First-principles data

When a slab model of the orthorhombic Pca21 HfO₂ (111) surface (free-standing, 6 cation layers) (polar axis c, 1×2 cell, with 2 × (OH⁻ added on the positive face and H⁺ added on the negative face), doped with 2 Al for Hf and 1 O vacancy per 90 Å² cell, dopants in the outermost cation layer at the polarization's positive face) is calculated with r2SCAN+rVV10 (remark: not checked against measurements; includes a lasting rearrangement of the host), the mean effective coordination number of Al is 4.8, the mean bond length of Al is 1.863 Å, the mean Bader charge of Al is 2.50 e, the shortest distance from Al to Al is 3.41 Å, the shortest distance from Al to O vacancy is 2.39 Å and the mean change in the bond vectors far from the dopants is 0.01 Å.